We ran B3LYP-D4/C-PCM on the first intermediate in the aqueous cleavage of the B-O bond of B(OH)2-OPO(OH)2 (a cluster model of borophosphosilicate glass) by H3PO4 (3 further explicit waters, etchant at 1 mol/L, associative path; at this point: adduct) and found that its B(central)–O(leaving) bond length is 1.475 angstrom.